DFT results

Be13Np (Fm-3c, #226)
functional: DFT (r2SCAN)
average partial charge on neptunium by Bader partitioning: 1.24 e
average partial charge on beryllium by Bader partitioning: -0.10 e

Ca2Zn3Sn6 (Cmcm)
functional: DFT (r2SCAN)
average partial charge on calcium by Bader partitioning: 1.39 e
average partial charge on zinc by Bader partitioning: -0.13 e
average partial charge on tin by Bader partitioning: -0.40 e

AmRbSe2 (R-3m, #166)
functional: r²SCAN+rVV10
G: 20.9 GPa
E-modulus: 52.8 GPa
negative ratio of transverse to axial strain: 0.26
mass density: 6.38 g/cc
bulk modulus: 36.8 GPa
elastic anisotropy index Aᵁ: 0.93

Pt3La2 (Immm, #71)
functional: DFT (r2SCAN)
La 5d partial density of states at the Fermi level per eV per La atom: 0.64
La 4f partial density of states at the Fermi level per eV per La atom: 0.069
Pt 5d partial density of states at the Fermi level per eV per Pt atom: 0.19

TiU2Na3S6 (C2/m, #12)
functional: DFT (r2SCAN)
calculated electronic band gap: 0.00 eV

EuCm3V4O16 (C222, #21)
functional: DFT (r2SCAN)
DOS effective mass md* of the conduction band: 15 mₑ
effective density of states in the conduction band at 300 K: 1.5e+21 cm⁻³
separation between the lowest conduction band and the next one of the same spin: 2.42 eV
energy separation to the opposite-spin conduction band minimum: 2.53 eV
mh*: 12 mₑ
mh* (DOS): 13 mₑ

Nb2ZrP (Cmcm, #63)
functional: DFT (r2SCAN)
ħω_p: 3.74 eV
rms Fermi velocity ⟨v_F²⟩^(1/2): 4.86 ×10⁵ m/s
resistivity–mean free path product (ρλ): 18.1 ×10⁻¹⁶ Ω m²
minimum plasma frequency: 3.50 eV
maximum plasma energy ħω_p: 4.07 eV
electrical resistivity times electron mean free path (ρ·λ) for transport along the best axis: 16.6 ×10⁻¹⁶ Ω m²

AgCuPt2 (R-3m, #166)
functional: DFT (r2SCAN)
calculated band-gap energy (incl. SOC): 0.00 eV

RuCs3OF5 (I4mm, #107)
functional: DFT (r2SCAN)
average volume per atom: 21.6 Å³ per atom

Ti3TaC4 (Pm-3m)
functional: DFT (r2SCAN)
CIELAB lightness: 71
a* value: -1
CIELAB b* (+ yellow, − blue): -3
C*ab: 3

Zn12Cu5Ba2 (R-3m, #166)
functional: DFT (r2SCAN)
Ba 5p orbital occupancy per atom: 6.0
band center ε_5p − EF of occupied Ba states: -13.49 eV
Cu 3d orbital occupancy per atom: 9.8
band center ε_3d − EF of occupied Cu states: -3.23 eV
Zn 3d orbital occupancy per atom: 10
band center ε_3d − EF of occupied Zn states: -7.53 eV

Sc4Y (I4/mmm, #139)
functional: DFT (r2SCAN)
real dielectric function ε1(633 nm): -2.6
absorptive part ε2 of the complex permittivity for 633 nm light: 13

Au2CuF12 (C2/c, #15)
functional: hybrid DFT (HSE06)
calculated minimum direct band gap: 3.18 eV
calculated band-gap energy (incl. SOC): 3.20 eV

RbMoO6As (Fddd, #70)
functional: DFT (r2SCAN)
DOS effective mass md* of the conduction band: 1.7 mₑ
effective density of states in the conduction band at 300 K: 5.5e+19 cm⁻³
E_CB2 − E_CB1: 0.37 eV
mh*: 11 mₑ
mh* (DOS): 6.5 mₑ
valence band effective density of states Nv at 300 K: 4.2e+20 cm⁻³

InTi (Pmma, #51)
functional: DFT (r2SCAN)
average partial charge on titanium by Bader partitioning: 0.79 e
average partial charge on indium by Bader partitioning: -0.79 e

K2Pr4O2Cl9 (P21/m)
functional: r²SCAN+rVV10
net non-4f magnetic moment: 1 μB per formula unit
magnetization excluding 4f moments: 0.027 T